First-principles data

Within GW (G0W0@r2SCAN), rhombohedral ordered Cd0.75Zn0.25S (space group R-3m, rhombohedral) (pressure: 4 GPa) is found to have a calculated direct band gap of 1.112 eV and a median energy of optical transitions of 5.763 eV.
tetragonal UNa4O5 (space group I4/m, tetragonal) was studied in M08-SO, where its calculated direct band gap equals 8.270 eV.
Within WC, orthorhombic PbH3BrClF (space group Pnma, orthorhombic) (pressure: 2 GPa) is found to have a calculated direct band gap of 2.422 eV.
Within rVV10, triclinic C14H12N2S4 (space group P-1, triclinic) is found to have a calculated direct band gap of 0.693 eV.
monoclinic GaZnAgSe3 (space group Cm, monoclinic) was studied in HSEsol, where its calculated direct band gap equals 0.991 eV.
Within sX-LDA, orthorhombic In3BP3As (space group Amm2, orthorhombic) (remark: doubtful: the gap is so narrow that the bands may be crossed or inverted) is found to have a calculated direct band gap of 0.048 eV.
Within HSE06, tetragonal Mg4BeSe5 (space group I-4, tetragonal) is found to have a calculated direct band gap of 3.760 eV and a directionally averaged hole effective mass (harmonic mean) of 0.493 m0.
Within evGW@r2SCAN, C8H6F3NO (space group P-1) (at 1.5 GPa) is found to have a calculated direct band gap of 6.484 eV.
orthorhombic C2N2Te3 (space group Pnma, orthorhombic) (biaxially strained by +3.6% in the (100) plane) was studied in HSE06+D3(BJ), where its calculated direct band gap equals 2.394 eV.
Y4N2STe2 (space group C2/m) was studied in HSE06, where its calculated direct band gap equals 1.778 eV.
monoclinic SOCl2 (sulfurous oxychloride) (space group P21/c, monoclinic) (pressure: 2 GPa) was studied in N12, where its calculated direct band gap equals 3.732 eV.
monoclinic C14H24Si2 (space group C2/m, monoclinic) was studied in HSE06+D3, where its calculated direct band gap equals 5.782 eV and its directionally averaged hole effective mass (harmonic mean) equals 2.966 m0.